compound	symmetry	case	method	remark	A_iso(⁷⁵As) [MHz]	⁷⁵As anisotropic HFCC (A∥ − A_iso)/2 [MHz]
zinc-blende GaAs	F-43m	interstitial Ta, charge +1, spin 1, about C3v symmetry, nucleus: As with 4 Ga at 2.38 to 2.46 Å, 5.08 Å from the atom with the most spin, mean of 3 alike	HSE06	the isotropic part lacks core polarization; in a test radical the isotropic part was over 25% off the all-electron value	22.8	1.17